First-principles data

1. orthorhombic HfTi2NbN4 (Pmm2): r2SCAN+rVV10 density of states N(E) averaged over approximately EF ± 0.2 eV 0.430 states/eV per atom